Substitutional beryllium on the palladium site (BePd) (next to 2 Pd and 8 Ti) in Ti₃Pd₅ [P4/mmm] (20% Be) was studied in SCAN, where its D(E) averaged from about 0.4 eV below to about 0.4 eV above EF equals 0.498 states/eV per atom. Within DFT-PBEsol, a neutral Ba vacancy (site 1 of 2) in Ba2IrO6 [P63mc] (54-atom cell) is found to have a D(E) averaged from about 0.4 eV below to about 0.4 eV above EF of 0.546 states/eV per atom. Within DFT (r2SCAN), a neutral F interstitial in LuCu2O4 [I41/a] (28-atom cell) is found to have a D(E) averaged from about 0.4 eV below to about 0.4 eV above EF of 0.204 states/eV per atom, a spin polarisation near the Fermi level of 71.96 %, a total magnetization of the cell of 3 μ_B and a maximum local spin moment of 0.392 μ_B. Ga substituting for Si (site 1 of 2) in Ti2SiMoC4 [P3m1] (1 in 6) was studied in DFT (r2SCAN), where its D(E) averaged from about 0.4 eV below to about 0.4 eV above EF equals 0.370 states/eV per atom. Substitutional sulfur on the nitrogen site (SN) in HfTiN [P3m1] (1 in 9) was studied in hybrid DFT (HSE06), where its D(E) averaged from about 0.4 eV below to about 0.4 eV above EF equals 0.439 states/eV per atom. La₂AgNi₃As₄ [P4̄m2] was studied in DFT (r2SCAN) (remark: doubtful: the average over energy may be far from the value at the Fermi level itself, and can even change the other way), where its D(E) averaged from about 0.4 eV below to about 0.4 eV above EF equals 0.427 states/eV per atom. Within DFT (LDA), substitutional gadolinium on the tantalum site (GdTa) in 2H-TaS₂ [P6₃/mmc] (25% Gd) is found to have a D(E) averaged from about 0.4 eV below to about 0.4 eV above EF of 0.775 states/eV per atom, a spin polarisation near the Fermi level of -2.73 %, a total magnetization of the cell of 7.241 μ_B and a maximum local spin moment of 7.201 μ_B. Within DFT (r2SCAN), Bi substituting for Sn in SnGe9 [I-4m2] (1 in 5) is found to have a D(E) averaged from about 0.4 eV below to about 0.4 eV above EF of 0.144 states/eV per atom.